Computed values

T′-CuLa<sub>2</sub>O<sub>4</sub> (I4/mmm, tetragonal)
functional: r2SCAN+D4
DOS within ~0.2 eV of E<sub>F</sub>: 0.107 states/eV per atom

Zn2CdTe3 (Cmc21)
functional: r2SCAN+D3(BJ)-ATM
enthalpy of formation: -0.53 eV per atom

Bi<sub>2</sub>FeBa<sub>3</sub>O<sub>9</sub> (P-3m1, trigonal), +6.75% [11-20]/[1-100] shear strain
functional: AM05
total magnetic moment per atom: 0.28 μB/atom

SnIrSe<sub>4</sub> (C2/m, monoclinic), biaxially strained by +1.6% in the (100) plane
functional: r2SCAN+D3(BJ)
unit-cell parameter a: 11.42 Å
lattice constant b: 3.773 Å
unit-cell parameter c: 6.753 Å
density: 7.348 g/cc
average nearest-neighbor distance: 2.531 Å
min. Sn–1NN distance: 2.728 Å

AgK<sub>2</sub>SbO<sub>4</sub> (I-4, tetragonal)
functional: PBEsol+D3
enthalpy of formation: -1.28 eV per atom

MoK<sub>2</sub>Br<sub>6</sub> (R-3, rhombohedral)
functional: r2SCAN+rVV10
DOS within ~0.2 eV of E<sub>F</sub>: 0.556 states/eV per atom
spin polarization around the Fermi energy: 100 %
highest spin magnetic moment among all atomic sites: 1.702 μB

ZnS (R3m), +3% biaxial strain in the (0001) plane
functional: DD-r2SCANH
calculated band gap E<sub>g</sub>: 3.55 eV
experimental value: unstrained ZnS (zinc blende, F-43m): band gap = 3.7 eV

In<sub>2</sub>Au<sub>4</sub>YLa<sub>5</sub> (I4mm, tetragonal), cell parameters taken from La<sub>5</sub>YAu<sub>4</sub>Ag<sub>2</sub>
functional: hybrid DFT (HSE06)
remark: doubtful: the average over energy may be far from the value at the Fermi level itself, and can even change the other way
DOS within ~0.4 eV of E<sub>F</sub>: 0.645 states/eV per atom

BeMg<sub>2</sub>S<sub>3</sub> (Cc, monoclinic), +4.5% [010]/[001] shear strain
functional: DFT (PBEsol)
remark: without LO-TO splitting
top zone-centre optical mode: 529 1/cm

Zn<sub>2</sub>CsRbP<sub>2</sub> (P-3m1, trigonal)
functional: DFT (PBEsol)
remark: doubtful
⟨ε<sub>∞</sub>⟩: 8.343
n<sub>avg</sub> (long-wavelength limit, mean over directions): 2.888

OsGe (P2<sub>1</sub>3, cubic)
functional: hybrid DFT (HSE06)
remark: without LO-TO splitting
top zone-centre optical mode: 318 1/cm

Nb<sub>2</sub>SrBa<sub>3</sub>O<sub>9</sub> (P-3m1, trigonal), +2% strain applied along the [11-20] axis
functional: DFT (r2SCAN)
unit-cell parameter a: 5.972 Å
unit-cell parameter c: 7.566 Å
density: 5.826 g/cc
average nearest-neighbor distance: 2.171 Å
min. Sr–1NN distance: 2.380 Å
distance from Sr to its farthest first-shell neighbor: 2.402 Å

InRbO<sub>2</sub> (R-3m, rhombohedral), +1.5% strain applied along the [0001] axis
functional: BEEF-vdW
cell volume per atom: 16.6 Å³/atom

SnHg<sub>2</sub>SiP<sub>4</sub> (I-4, tetragonal)
functional: r2SCAN+SOC
enthalpy of formation: -0.09 eV per atom

Hf<sub>2</sub>N<sub>2</sub>Se (Immm, orthorhombic)
functional: PET-MAD-S 1.6 (machine-learned potential)
K<sub>0</sub>: 126 GPa

W<sub>3</sub>Nb<sub>2</sub>Ta (P4/mmm, tetragonal)
functional: PBEsol+DMFT
max. long-lived d moment (PM state): 0.000 μB
maximum instantaneous local moment of a d shell: 1.703 μB
mass enhancement m*/m: 1.022